DFT results

| compound | symmetry | system | theory | surface energy γ [J/m²] |
|---|---|---|---|---|
| (0001) hexagonal intermetallic Mn3Sn surface | P63/mmc | t_film = 6.4 Å | PET-OMat-S (machine-learned potential) | 1.4 |